Calculated properties

With HSE06 ΔSCF on r2SCAN geometries, we obtain for an O atom (neighbours Ga at 1.81 Å (which has 4 O), Ga at 1.82 Å (4 O), Zn at 2.03 Å (5 O)) in Ga-Zn-O in the amorphous phase (Ga:Zn at. ratio 1:1) (pristine structure from quench run 5) (remark: not checked against measurements; a learned potential made the glass) an O 1s XPS binding energy shift vs. the mean over O atoms in the defect-free film of 0.01 eV. With r2SCAN+rVV10, we obtain for a 3-atom Ti cluster on bare rutile TiO2(110) (lowest form found, unreacted with the surface) (remark: this method missed its lab check; rests on an intact structure that is metastable against reacting with the surface; the flat form may be barely stable, or a saddle; depends on the slab's thickness) an energy per atom relative to the bulk metal of 0.00 eV and a cluster binding energy per atom with respect to atoms in vacuum (> 0 if bound) of 4.88 eV. With DFT (r2SCAN), we obtain for the (N(O)–Ta(Hf)) defect complex in monoclinic hafnium oxide [P21/c, #14] (O site, CN = 3 (Hf), d_avg = 2.08 Å, M = 1 μB (q = +3), 0 μB (q = +2), metastable at q = +3) (remark: one charge is never the lowest (negative U); the pair isn't bound at some charges; this method missed its lab check) a (3+/2+) triple donor level above the valence band of 0.60 eV and a (3+/2+) triple donor level below the conduction band of 3.99 eV. Calculations on W(Ga) in gallium nitride (charge +1, spin 1, about C3v symmetry, nucleus: Ga with 4 N at 1.93 to 1.99 Å, 3.16 Å from the atom with the most spin, mean of 3 alike) with hybrid DFT (HSE06) (remark: the isotropic part lacks core polarization) yield a gallium-69 contact hyperfine constant of 64.3 MHz and a Ga-69 dipolar hyperfine constant A_dip (A∥ = A_iso + 2A_dip) of 2.77 MHz. With DFT (r2SCAN), we obtain for Ge on Zr's site next to Si on Zr's site in monoclinic ZrO2 [P21/c] (charge -2, atom: O with 1 Si at 1.62 Å and 1 Zr at 2.23 Å, 1.6 Å from the defect) a ground-state Bader charge of O of -1.50 e and a Bader charge difference Δq of O (defective minus pristine crystal) of -0.20 e. Calculations on gaseous FeCp(CO) (name: carbonyl(cyclopentadienyl)iron) with CCSD(T)//ωB97X-D3(BJ) (remark: a ground state's spin is unsure) yield an adiabatic ionization energy of 7.09 eV. With r2SCAN+rVV10//rev-vdW-DF2, we obtain for Al(CH3O)(CH3)2(ads) → Al(CH3O)(CH3)(ads) + CH3(ads) on Al-terminated ZrAl3-type ZrAl3(110) (remark: the same calculation in rev-vdW-DF2 missed its lab check; no saddle, as the path falls straight to the products; the top lies below the separated reactants or products) a maximum energy along the proposed reaction path, relative to the adsorbed reactant of -0.07 eV and a maximum energy along the proposed reaction path, relative to the gas-phase reactant of -2.23 eV. Calculations on Hf0.5Zr0.5O2 + 6.25 at.% Y + 6.25 at.% Ta (cation basis), orthorhombic Pbca, antipolar (+2% biaxial strain relative to the polar phase's (001) plane, lowest-energy orientation for this phase, one Hf14Zr14Y2Ta2O64 SQS cell) with DFT (r2SCAN) (remark: not checked against measurements) yield a smallest pseudocubic lattice constant of 4.957 Å, an intermediate-length cell edge in the pseudocubic setting of 5.162 Å and a longest pseudocubic lattice parameter of 5.378 Å. Calculations on outward diffusion of H at the Si-terminated hexagonal MoSi2(10-11) surface (the most weakly bound atom of an adsorbed layer of 9.8 H atoms/nm² (7 per cell), with the others left on the surface, from its most stable site 2.15 to 4.3 Å deep to that up to 2.15 Å deep, no tunneling) with rev-vdW-DF2 + harmonic transition-state theory (remark: not checked against measurements) yield a log₁₀[k(200 °C)/s⁻¹] of 9.0, a log₁₀[k(300 °C)/s⁻¹] of 9.8 and a log₁₀[k(400 °C)/s⁻¹] of 10.3. Calculations on the hydrolysis of the Si-Si bond in Si(OH)3-Si(SiH3)3 (a cluster model of silicon) in aqueous solution (extra explicit H2O: 3, medium: pure water, mechanism: associative) with r2SCAN-D4/SMD//B3LYP-D4 (remark: this method missed its lab check; in ωB97M-V/SMD it lies below a neighboring minimum, so is no barrier from that side) yield an activation free energy from the separated reactants to the first transition state (Si–O bond formation) at 25 °C of 58.2 kJ/mol. Calculations on an O atom (bonded to 4 In; 3.83 Å from the defect) at interstitial H (charge +1; as a hydroxyl; nearest metals In at 2.6 Å, In at 2.6 Å, In at 2.6 Å, In at 2.8 Å and Zn at 2.8 Å) in In-Zn-O in the amorphous phase (In:Zn at. ratio 5:1) with LAK on r2SCAN geometries (remark: such values missed their lab check; a learned potential made the glass; includes a lasting rearrangement of the glass) yield a ¹⁷O quadrupolar coupling constant C_Q of 1.32 MHz. Calculations on the etch step (*Si)2SiI2 → the surface without it + SiI2(g) (SiI2 leaving; once the site has reacted with 1 HI) on (2×1) Si(100) with one hydrogen atom chemisorbed on each atom of the surface dimers (simulation box with 1.18 nm² in-plane area) with r2SCAN+rVV10 (remark: its k-points omit Γ, so the gap may be too wide) yield an E_HOMO (slab, before reaction, vs. vacuum) of -5.34 eV, a vacuum-aligned LUMO level of the starting slab of -3.60 eV, a vacuum-aligned highest occupied level of the product slab, free of gaseous products of -5.36 eV and a lowest unoccupied energy level of the slab relative to vacuum after the reaction step and removal of any gaseous product of -4.34 eV. Calculations on a Si₂Ge-back-bonded Ge dangling bond near the interface of SiO2 with strain-free Si0.75Ge0.25(001) (1.4 Å into the Si0.75Ge0.25 from interface 1, total charge 0, reaction: Ge• + HF → Ge-F + H) with r2SCAN+rVV10 + transition-state theory with a kT/h prefactor (remark: one path at one site in one model; the released atom ends up bonded, not free; not checked against measurements) yield a decadic logarithm of the forward rate constant in 1/s, corrected for zero-point energy, at 125 °C of -5.6, a decadic logarithm of the forward rate constant in 1/s, corrected for zero-point energy, at 400 °C of 2.2, a log10(k_rev/s⁻¹) with zero-point energy correction at 125 °C of 0.2 and a log10(k_rev/s⁻¹) with zero-point energy correction at 400 °C of 5.6. Calculations on an ordered monolayer of the carboxylic acid C7HF5O2 (R-COOH → RCOO* + ½ H2, R = pentafluorophenyl) on clean Pt(111) (grafting density 3.75 molecules/nm², 2 per simulation cell) with rev-vdW-DF2 (remark: this kind of calculation missed its lab check; such changes were mostly too negative) yield a work function change upon coating of -0.37 eV. Calculations on a bilayer of GaSe-type GaInSe2 (Se-In-Ga-Se from the bottom) on ZrSe2 in AbC AbbA stacking (sites lettered from the bottom, anions in capitals, strained to a common lattice) with optB86b-vdW (remark: not checked against measurements; sensitive to the choice of valence shells) yield an interlayer separation measured between the facing planes of atoms of 3.018 Å. With r2SCAN+rVV10, we obtain for the band of the antisymmetric Si-N stretch of NH bonded to two Si (2 modes per cell) at the reacting site before the step N-H* + MoCl5 → N-MoCl4* + HCl on β-Si3N4(0001) (NH2: 6.0 nm⁻², NH: 6.0 nm⁻²) (computational cell 1.5 nm² in area) (remark: not checked against measurements; less sure, as it couples to atoms that were held) an IIR per cell (E ⊥ surface) of 6.7 km/mol.